Calculated properties

PBEsol gives the Nb-Fe compound NbFe5 (F-43m, #216) (under an applied pressure of 6 GPa) a net magnetic moment of 1.40 μB/atom.

r2SCAN predicts that strontium iron gold phosphide (Sr2FeAuP2) (P-6m2, #187) (remark: not the ground state) has a net magnetic moment of 0.52 μB/atom.

TPSS gives Co3PtN (Pm-3m) a net magnetic moment of 1.03 μB/atom.

LDA predicts that Mn6Se4TeS (Cm) has a net magnetic moment of 2.49 μB/atom.

LDA gives the Zr-Pd-Ni-Ga compound ZrPdNiGa (F-43m, #216) (constrained to the ZrPdNiSn lattice) a net magnetic moment of 0.00 μB/atom.

HLE17 predicts that HgMn3S3Te (Pmm2, #25) (remark: not the ground state) has a net magnetic moment of 1.88 μB/atom.

OFR2 predicts that iron silicide (FeSi2) (I4/mcm, #140) (remark: not the ground state) has a net magnetic moment of 0.33 μB/atom.

r2SCAN gives sodium thallium iron telluride (NaTlFe2Te4) (C2, #5) (remark: doubtful: it relaxed to a cell whose proportions differ from the given one's by over 8%) a net magnetic moment of 0.00 μB/atom.

HSE06 predicts that MnIrCoGe (F-43m) has a net magnetic moment of 1.29 μB/atom.

r2SCAN gives Ba6CoNi2Ge3 (Cm) a net magnetic moment of 0.23 μB/atom.

HSE06 gives magnesium manganese oxide (MgMn2O3) (Immm, #71) (constrained to the MgCu2O3 lattice) a net magnetic moment of 1.67 μB/atom.

r2SCAN predicts that VSe2 (R3m) (at 4 GPa) has a net magnetic moment of 0.32 μB/atom.